Calculated properties

## Mg3Sb2As2P2 (space group Cmm2), 1 + 1 superlattice
PET-OMAD-S (machine-learned potential) results
elastic Debye temperature: 179.8 K

## GaBiSb2Se6 (space group P1), 2/2 superlattice
PBE results
volume: 31.2 Å³ per atom